DFT results

## CsCaTiF6 in C2/m
r²SCAN+U shifted to the HSE06 gap results
refractive index at 589 nm (perpendicular to the bc plane): 1.46
refractive index at 589 nm (along b): 1.46
refractive index at 589 nm (along c): 1.50

## MnP2S6 in C2
r²SCAN+rVV10 results
volume: 20.9 Å³ per atom

## Cu2MnSbO4 in P-3m1
r²SCAN+U results
colour CIELAB (L*): 54
colour CIELAB (a*): -2
colour CIELAB (b*): 0.00
colour CIELAB (C*): 2

## ZnMg2 in I4/mcm
r2SCAN results
quadrupole coupling size (Zn): 4.95 MHz
highest NQR line (Zn): 1.48 MHz